Calculated properties

Q: What does PBEsol give for halite-structured Al<sub>0.75</sub>Sc<sub>0.25</sub>N with a cation-site Mg occupancy of 12.5% and compensating nitrogen vacancies making up 4.17% of the N sublattice (no applied stress, one SQS realization with cell contents Al<sub>30</sub>Sc<sub>12</sub>Mg<sub>6</sub>N<sub>46</sub>) (remark: the same calculation in HSE06 missed its lab check)?
A: The calculated band gap (counting any defect levels) is 0.85 eV.

Task: estimate the DD-PBE0 on r²SCAN+rVV10 geometries result for rutile TiO<sub>2</sub> ((110) film strained 25% of the way to the lattice of WO2, space group Imma) (remark: not checked against measurements).
Answer: calculated band gap 3.09 eV